DFT results

DFT (r2SCAN) run on NbMnC (Pnc2), +2.4% uniaxial strain along [001] finished: magnetic moment = 0.70 μB per atom
DFT (LDA) run on Mg3FeTe4 (P-4m2) finished: magnetic moment = 0.00 μB per atom
DFT (r2SCAN) run on NiAg (R-3m, rhombohedral), 1.5 GPa finished: magnetic moment = 0.20 μB per atom
r2SCAN+rVV10 run on BiRuO3 (R3m, rhombohedral) finished: magnetic moment = 0.20 μB per atom
revTPSS run on hexagonal MnTe (remark: not the ground state) finished: magnetic moment = 2.11 μB per atom
HSEsol run on CoNi3O4 (Cmmm) finished: magnetic moment = 1.12 μB per atom
DFT (PBEsol) run on RhCo7 (C2/m, monoclinic), +2% [001] uniaxial strain finished: magnetic moment = 1.54 μB per atom
PBE+U run on Sr3Cr2WO9 (P6_3/mmc, hexagonal) finished: magnetic moment = 0.00 μB per atom
DFT (LDA) run on V2SSe2 (P-3m1), at 4 GPa finished: magnetic moment = 0.00 μB per atom
DFT (PBE) run on antiperovskite Cr3PtN, ε_biax = +2.4% in the (111) plane finished: magnetic moment = 0.37 μB per atom
hybrid DFT (HSE06) run on Ce2ZnZrO6 (Fm-3m, cubic) finished: magnetic moment = 0.20 μB per atom
DFT (LDA) run on Fe2CoNi2 (R-3m, rhombohedral) finished: magnetic moment = 1.44 μB per atom
DFT (PBEsol) run on Fe2PtPdNi4 (Amm2), -1.5% uniaxial strain along [001], other dimensions held finished: magnetic moment = 1.15 μB per atom
optB88-vdW run on Mn2Fe3 (Fmmm, orthorhombic), ε_biax = -1.2% in the (001) plane finished: magnetic moment = 1.52 μB per atom
HSEsol run on rutile MoO2 finished: magnetic moment = 0.67 μB per atom
DFT (PBEsol) run on Ba2MnVO6 (Pmm2, orthorhombic), ε_biax = +1.5% in the (001) plane finished: magnetic moment = 0.37 μB per atom